Simulation summary

r2SCAN-L gives BaZnInGa2 in Imm2 (remark: doubtful: it includes the strain energy of another functional's geometry) an E_f of -0.4 eV atom⁻¹. r2SCAN predicts that AuInS2 in Pmn2_1 has an E_f of -0.4 eV atom⁻¹. LDA gives Cs2Cd2SPo2 in C2/m an E_f of -0.8 eV atom⁻¹. r2SCAN+D3(BJ) predicts that Ba2LaNbO6 in C2/m has an E_f of -3.3 eV atom⁻¹. optPBE-vdW gives Rh3CuAl4 in P4/mmm an E_f of -0.9 eV atom⁻¹. HSE06 gives Hf2Mo in I4/mmm (remark: doubtful: it includes the strain energy of another functional's geometry) an E_f of 0.0 eV atom⁻¹. r2SCAN gives Y2ScCu2AgO6 in C2 an E_f of -2.5 eV atom⁻¹. HSE06 predicts that LaY2Cu3O6 in C2/m has an E_f of -2.5 eV atom⁻¹.